compound & space group & system & functional & remark & result \\
\hline
monoclinic ZrTi$_3$O$_8$ & Pm, No. 6 & - & MACE-MPA-0 (machine-learned potential) & doubtful & formation energy per atom -3.25 eV atom⁻¹ \\
Rb2Ge2Cl3Br3 & P-4m2 & on the lattice of Cs2Ge2Cl3Br3 & rSCAN & - & calculated minimum vertical band gap 0.679 eV \\
orthorhombic Pb$_2$ZrTiO$_6$ & Pmm2, No. 25 & - & PBEsol & - & calculated E$_{gap}$ 2.29 eV \\
InAlS3 & Cm & - & SevenNet-l3i5+D3(BJ) (machine-learned potential) & - & lowest zone-center optical phonon frequency (negative if imaginary) 48.45 1/cm \\